We ran r2SCAN+SOC on ZrTiTe4 (P2/m) and found that its density of states within about 0.4 eV of the Fermi level is 0.414 states/eV per atom.

When a Se substitutional on P (Se_P) in YNiP2 (I-4m2) (1 in 18) is calculated with r2SCAN meta-GGA, the density of states within about 0.4 eV of the Fermi level is 0.301 states/eV per atom.

When PtTaNbTe6 (Cm) is calculated with HSE06 hybrid DFT, the density of states within about 0.4 eV of the Fermi level is 0.206 states/eV per atom.

We ran HSE06 hybrid DFT on a neutral K monovacancy (V_K) (16-fold site) in K8Na3Tl13 (R-3m) (24-atom cell) (remark: doubtful: the average over energy may be far from the value at the Fermi level itself, and can even change the other way) and found that its density of states within about 0.4 eV of the Fermi level is 0.442 states/eV per atom.

When a Pd substitutional on Co (Pd_Co) (site 2 of 4) in Zr3Co8In (P3m1) (1 in 24) is calculated with r2SCAN meta-GGA, the density of states within about 0.4 eV of the Fermi level is 0.957 states/eV per atom, the spin polarisation near the Fermi level is -41.63 %, the net spin moment of the cell is 30.66 μB and the largest spin moment on one atom is 1.757 μB.

When an As substitutional on Te (As_Te) in HfVS2Te2 (P2/m) (1 in 8) is calculated with rVV10, the density of states within about 0.4 eV of the Fermi level is 0.606 states/eV per atom, the spin polarisation near the Fermi level is 53.04 %, the net spin moment of the cell is 4.365 μB and the largest spin moment on one atom is 1.288 μB.

When Nb substituting for Ti in ZrTiB4 (P6/mmm) (25% Nb) is calculated with DFT-LDA, the density of states within about 0.4 eV of the Fermi level is 0.163 states/eV per atom.

When Sc substituting for Pt in L12 TiPt3 (Pm-3m) (8.33% Sc) is calculated with OFR2 (remark: doubtful), the density of states within about 0.4 eV of the Fermi level is 0.827 states/eV per atom.